DFT results

Q: What does r2SCAN give for cubic silver magnesium rhodium hydride AgMgRhH₆ (#216) (at the lattice parameters of NaMgRhH₆)?
A: The total (electronic + ionic) dielectric constant is 21.2.

Task: estimate the PET-OMat-S (machine-learned potential) result for tetragonal lanthanum magnesium platinum germanide LaMgPtGe₂ (#119).
Answer: V/N 20.4 Å³ per atom